Simulation summary

1. (100)-oriented monoclinic NiNaO2 surface, 10.0 Å thin film: DFT (r2SCAN) net magnetization 0.3 μB per atom
2. orthorhombic MoW3GeSi7 [Pmm2], neutral Ge antisite on the Si site (GeSi) (site 1 of 5), 24-atom simulation cell, with respect to the elemental phases: DFT (PBE) (remark: doubtful: it includes the strain energy of another functional's geometry) defect formation energy 0.9 eV